Simulation summary

- AlN₃Sc₂ (space group #10): LDA formation energy -1.96 eV atom⁻¹
- LiPtTiTl (space group #216): MACE-MPA-0 (machine-learned potential) formation energy -0.44 eV atom⁻¹
- Au₂GaSnSr (space group #119): LDA formation energy -0.57 eV atom⁻¹
- NbPd₆Sn (space group #123): HSE06 (remark: doubtful: it includes the strain energy of another functional's geometry) formation energy -0.60 eV atom⁻¹
- Ti3Si (space group Pm-3n): r2SCAN+rVV10 formation energy -0.48 eV atom⁻¹
- SnPtS2Se2 (space group Cm): rev-vdW-DF2 formation energy -0.43 eV atom⁻¹
- K4SeSO6 (space group P3m1): r2SCAN+D3(BJ) formation energy -1.78 eV atom⁻¹
- Al₂As₄BGa (space group #160): PBEsol formation energy -0.15 eV atom⁻¹
- KRhSe2 (space group P-3m1): RPA@r2SCAN formation energy -0.84 eV atom⁻¹
- Al₃BGaSb₅ (space group #160): r2SCAN formation energy -0.03 eV atom⁻¹
- Ag₂AuPt (space group #187): SOGGA formation energy -0.03 eV atom⁻¹
- LaCuSnS3 (space group P21/m): PET-OMAD-S (machine-learned potential) formation energy -1.08 eV atom⁻¹
- Cd₃HgSe₅TeZn₂ (space group #8): PBEsol formation energy -0.49 eV atom⁻¹
- Se₂SnTe₂Zn₃ (space group #38): PBEsol formation energy -0.39 eV atom⁻¹
- AuCMo₂ (space group #160): PBEsol formation energy -0.03 eV atom⁻¹
- Hf2Nb3Mo (space group Cmmm): HSE06 formation energy 0.04 eV atom⁻¹